With hybrid DFT (HSE06), we obtain for ruthenium on the aluminum site in alpha-Al2O3 [R-3c, #167] (remark: further charges may be stable) an emission width at 300 K (hole capture at charge -1) of 0.76 eV.
Calculations on barium on the cesium site in cesium hafnium fluoride (Cs2HfF6) [P-3m1, #164] with r2SCAN with HSE06 band edges (remark: further charges may be stable) yield an emission width at 300 K (hole capture at charge 0) of 0.78 eV.
Calculations on phosphorus on the silicon site in Cu2S2Se2SiZn [C2, #5] with r2SCAN with HSE06 band edges yield an emission width at 300 K (hole capture at charge 0) of 0.34 eV.
Calculations on silicon on the aluminum site in huntite-type Al3B4HoO12 with r2SCAN with HSE06 band edges yield an emission width at 300 K (hole capture at charge 0) of 1.12 eV.
With r2SCAN+rVV10 with HSE06 band edges, we obtain for an arsenic-on-aluminum antisite in indium aluminum arsenide (InAlAs2) [R3m, #160] an emission width at 300 K (electron capture at charge +1) of 0.24 eV.
Calculations on manganese on the magnesium site in magnesium cadmium oxide (MgCdO2) [R-3m, #166] with r2SCAN with HSE06 band edges yield an emission width at 300 K (hole capture at charge +1) of 0.63 eV.
With r2SCAN with HSE06 band edges, we obtain for an oxygen vacancy in tetragonal HfO2 (remark: further charges may be stable) an emission width at 300 K (hole capture at charge 0) of 0.66 eV.
Calculations on W on Pa's site in K3PaSn2S6 [C2/m] with r2SCAN+rVV10 with HSE06 band edges yield an emission width at 300 K (hole capture at charge -1) of 0.31 eV.
Calculations on interstitial lanthanum in lanthanum titanium oxide (La2Ti2O7) [P2_1, #4] with r2SCAN with HSE06 band edges (remark: further charges may be stable) yield an emission width at 300 K (hole capture at charge +2) of 0.62 eV.
Calculations on silicon on the gallium site in gallium aluminum fluoride (GaAlF6) [R-3, #148] with r2SCAN with HSE06 band edges (remark: further charges may be stable) yield an emission width at 300 K (hole capture at charge 0) of 0.98 eV.
Calculations on oxygen on the phosphorus site in cobalt phosphide (CoP2) [P2_1/c, #14] (crystallographic site 4e, x/a = 0.34, y/b = 0.63, z/c = 0.13) with r2SCAN with HSE06 band edges yield an emission width at 300 K (hole capture at charge 0) of 0.21 eV.
Calculations on vanadium on the copper site in CdCu2SSe3Si [Cm, #8] with r2SCAN with HSE06 band edges yield an emission width at 300 K (electron capture at charge +2) of 0.27 eV.
Calculations on a phosphorus vacancy in gallium aluminum phosphide (GaAlP2) [P-4m2, #115] with r2SCAN with HSE06 band edges (remark: further charges may be stable) yield an emission width at 300 K (hole capture at charge 0) of 0.36 eV.
With r2SCAN with HSE06 band edges, we obtain for fluorine on the sulfur site in iridium sulfide (IrS2) [Pnma, #62] (direct coordinates 0.49 0.25 0.72, Wyckoff symbol 4c) an emission width at 300 K (hole capture at charge 0) of 0.19 eV.
With r2SCAN with HSE06 band edges, we obtain for an oxygen vacancy in barium silver gold oxide (Ba4AgAuO6) [Cmcm, #63] (8f lattice site located at 0, 0.27, 0.61) (remark: further charges may be stable) an emission width at 300 K (electron capture at charge +1) of 0.37 eV.
With r2SCAN with HSE06 band edges, we obtain for europium on the strontium site in BaMgO7Si2Sr [P2_1, #4] an emission width at 300 K (hole capture at charge 0) of 0.61 eV.